Crystal  Space group  Case  Theory  Remark  Result
C3H3BrN2O3  P21/m  biaxially strained by -0.5% in the (100) plane  rVV10  doubtful  hole effective mass (harmonic mean over directions) 2.882 m_0
Br3F3K2S  Fmm2  -  DFT (PBEsol)  doubtful  hole effective mass (harmonic mean over directions) 2.181 m_0
CoSi2TaZr  C2/m  -  PET-OMat-S (machine-learned potential)  -  formation energy per atom -0.76 eV atom⁻¹
Co4Ag3  R-3m  -  SevenNet-l3i5 (machine-learned potential)  -  modulus of rigidity (Hill average) 49.93 GPa; isotropic Young's modulus in the Voigt–Reuss–Hill (VRH) scheme 135.2 GPa; C11 228.7 GPa; C12 126.6 GPa; C13 93.00 GPa; C33 306.6 GPa